DFT results

With LAK on r²SCAN geometries, we obtain for an O atom (bonded to 2 In, 1 Ga and 1 Zn; 3.15 Å from the defect) at an O vacancy holding two H (charge +2; as one H on metal and a hydroxyl; the missing O was bonded to 3 In and 1 Ga; nearest metals In at 2.1 Å, In at 2.2 Å, Ga at 2.3 Å, In at 2.4 Å and Ga at 3.4 Å) in amorphous InGaZnO4 (remark: such values missed their lab check; a learned potential made the glass) an electric quadrupole coupling constant C_Q of the O-17 nucleus of -1.36 MHz.